crystal & symmetry & theory & magnetic moment [μB/atom] \\
\hline
F7 Mn1 Rb3 & #127 & r2SCAN+U & 0.3 \\
Sc4Sn & Imma & DFT (r2SCAN) & 0.6 \\